interstitial C impurity at the asymmetric Σ75 grain boundary (3 -4 0)/(2 -11 10) of bcc W, misorientation angle 52.2° (site ranked 3 of 135 from the most stable by a learned potential, 0.66 solute atoms per nm²) was studied in LAK + Landauer transport (remark: the same calculation in r2SCAN missed its lab check on pure metals' clean boundaries), where its specific resistance added to the clean boundary's equals -0.046 fΩ m², its specific resistance equals 1.96 fΩ m², its mean electron reflection probability (incident from the (3 -4 0) grain) equals 58.2 %, its mean electron reflection probability (incident from the (2 -11 10) grain) equals 58.0 % and its Landauer conductance per area equals 0.2967 ×10¹⁵ S/m².
interstitial C at the Σ23 (5 -14 3)/(-5 -13 6) asymmetric GB of bcc Mo, θ = 40.5° (site ranked 78 of 82 from the most stable by a learned potential, 0.66 solute atoms per nm²) was studied in PBEsol + Landauer transport (remark: the same calculation in r2SCAN missed its lab check on pure metals' clean boundaries), where its specific resistance added to the clean boundary's equals 0.087 fΩ m², its specific resistance equals 0.978 fΩ m², its mean electron reflection probability (incident from the (5 -14 3) grain) equals 55.4 %, its mean electron reflection probability (incident from the (-5 -13 6) grain) equals 54.9 % and its Landauer conductance per area equals 0.5635 ×10¹⁵ S/m².
Within r2SCAN + Landauer transport, Co at the Σ5 (310)[001] symmetric tilt grain boundary in fcc Cu (substituting for Cu, 2.47 solute atoms per nm²) (remark: this method missed its lab check on pure metals' clean boundaries; the functionals differ widely on the added resistance; what a magnetic solute adds depends strongly on the functional; may not be converged) is found to have a specific resistance added to the clean boundary's of 0.006 fΩ m², a specific resistance of 0.159 fΩ m², a mean electron reflection probability of 15.4 % and a Landauer conductance per area of 0.9681 ×10¹⁵ S/m².
H guest atoms at the symmetric (11-21)[1-100] tilt boundary of hcp Ru (interstitial, 2.39 solute atoms per nm²) was studied in LAK + Landauer transport (remark: the same calculation in r2SCAN missed its lab check on pure metals' clean boundaries; the solute hardly binds there; the solute's site lies off the boundary plane), where its specific resistance added to the clean boundary's equals 0.026 fΩ m², its specific resistance equals 0.424 fΩ m², its mean electron reflection probability equals 40.0 % and its Landauer conductance per area equals 0.9433 ×10¹⁵ S/m².
Within r2SCAN + Landauer transport, substitutional Co on the Al site at the Σ5(310)[001] symmetric tilt grain boundary of CsCl-type NiAl (3.86 solute atoms per nm²) (remark: this method missed its lab check on pure metals' clean boundaries; the functionals differ widely on the added resistance; what a magnetic solute adds depends strongly on the functional; may not be converged) is found to have a specific resistance added to the clean boundary's of 0.007 fΩ m², a specific resistance of 0.582 fΩ m², a mean electron reflection probability of 36.8 % and a Landauer conductance per area of 0.6321 ×10¹⁵ S/m².
Within PBEsol with spin–orbit coupling + Landauer transport, the Al-decorated Σ3(111)/[1-10] coherent twin GB in fcc-Ir (substituting for Ir, 3.12 solute atoms per nm²) (remark: the same calculation in r2SCAN missed its lab check on pure metals' clean boundaries; may not be converged) is found to have a specific resistance added to the clean boundary's of 0.278 fΩ m², a specific resistance of 0.416 fΩ m², a mean electron reflection probability of 43.0 % and a Landauer conductance per area of 1.035 ×10¹⁵ S/m².
Within PBEsol + Landauer transport, tin substituted on the Cu sublattice at the symmetric (101)[010] tilt grain boundary in θ-CuAl2 (4.34 solute atoms per nm²) (remark: the same calculation in r2SCAN missed its lab check on pure metals' clean boundaries; a lower structure of the clean boundary exists; the solute changed the boundary's structure; may not be converged) is found to have a specific resistance added to the clean boundary's of 0.253 fΩ m², a specific resistance of 0.891 fΩ m², a mean electron reflection probability of 47.4 % and a Landauer conductance per area of 0.5323 ×10¹⁵ S/m².
Within PBEsol + Landauer transport, the CsCl-type RuAl Σ3 (111)[1-10] symmetric tilt boundary with Si replacing Al (1.62 solute atoms per nm²) (remark: the same calculation in r2SCAN missed its lab check on pure metals' clean boundaries; the solute hardly binds there; the solute's site lies off the boundary plane; may not be converged) is found to have a specific resistance added to the clean boundary's of -0.050 fΩ m², a specific resistance of 1.45 fΩ m², a mean electron reflection probability of 66.7 % and a Landauer conductance per area of 0.4601 ×10¹⁵ S/m².
Within PBEsol + Landauer transport, Mo at the Σ5 [001] symmetric tilt grain boundary with (210) boundary plane in fcc Rh (substituting for Rh, 3.1 solute atoms per nm²) (remark: the same calculation in r2SCAN missed its lab check on pure metals' clean boundaries; may not be converged) is found to have a specific resistance added to the clean boundary's of 0.131 fΩ m², a specific resistance of 0.449 fΩ m², a mean electron reflection probability of 51.2 % and a Landauer conductance per area of 1.142 ×10¹⁵ S/m².
Within LAK + Landauer transport, the C interstitial at a (113) twin boundary in C54-phase TiSi2 (1.4 solute atoms per nm², with a the shortest axis and c the longest) (remark: the same calculation in r2SCAN missed its lab check on pure metals' clean boundaries; may not be converged) is found to have a specific resistance added to the clean boundary's of 0.16 fΩ m², a specific resistance of 1.82 fΩ m², a mean electron reflection probability of 52.4 % and a Landauer conductance per area of 0.2874 ×10¹⁵ S/m².
the fluorite CoSi2 Σ11 (113)[1-10] symmetric tilt boundary with P replacing Si (2.13 solute atoms per nm²) was studied in PBEsol + Landauer transport (remark: the same calculation in r2SCAN missed its lab check on pure metals' clean boundaries; may not be converged), where its specific resistance added to the clean boundary's equals 0.34 fΩ m², its specific resistance equals 2.21 fΩ m², its mean electron reflection probability equals 64.2 % and its Landauer conductance per area equals 0.2899 ×10¹⁵ S/m².